crystal; symmetry; method; compression modulus [GPa]
Ti2FeCoAl8; I4/mmm; DFT-r2SCAN; 124
A15 V3Au; Pm-3n; DFT-PBEsol; 212
In4AlN5; Imm2; DFT-PBEsol; 146
Li2GeSe2Te; Imm2; DFT-PBEsol; 28